At the r²SCAN level, monoclinic CsTi3O6 (Cm) shows a shear modulus of elasticity of 30 GPa and a Young's modulus (Y) of 78 GPa.

According to r²SCAN, FeAl31O48 (P1) has a volume of 8.4 Å³/atom.

At the r²SCAN level, trigonal Sr2Pd12P7 (P-3) shows a compression modulus of 133 GPa.

According to r²SCAN, wolframite-type ferrous tungstate has a η_OER of 0.58 V, a reaction Gibbs energy ΔG of the OH-to-O step of 1.81 eV, an OH adsorption free energy of 0.28 eV and an abs(ΔG_O* − ΔG_OH* − 1.6 eV) of 0.21 eV.

According to r2SCAN+rVV10, CsY3F10 (Fm-3m) has a shear modulus of elasticity of 48 GPa and a Young's modulus (Y) of 124 GPa.

According to r²SCAN, orthorhombic Tl2TiO3 (Pnma) has a theoretical density of 7.22 g/cm3, an energy above the convex hull of competing phases of -48 meV atom⁻¹ and a cohesion energy of 4.96 eV/atom.

At the r²SCAN level, KNb2CS2 (R-3m) shows a formation enthalpy of -1.03 eV/atom.

According to r²SCAN, rhombohedral gadolinium(III) oxide (R-3m) has a formation enthalpy of -3.62 eV/atom. Experiment gives Gd2O3 (Ia-3) a formation enthalpy of -1819.6 kJ/mol, or -3.7718 eV/atom (298.15 K).

According to r²SCAN, monoclinic Pt3AlGeSi (P21/c) has a theoretical density of 12.64 g/cm3, an energy above the convex hull of competing phases of 11 meV atom⁻¹, a cohesion energy of 5.62 eV/atom and a DOS at the Fermi level of 0.21 per eV per atom.

At the r2SCAN+U level, triclinic HgMn4In2Te4O24 (P-1) shows a compression modulus of 108 GPa.

At the r²SCAN level, tetragonal Li2ZnF4 (P4122) shows a volume of 10.2 Å³/atom.

At the HSEsol level, rhombohedral PbTi(BO3)2 (R-3) shows a calculated Eg^dir of 4.13 eV, a calculated band gap including spin-orbit coupling of 3.93 eV, a theoretical density of 5.56 g/cm3 and an energy above the convex hull of competing phases of 40 meV atom⁻¹.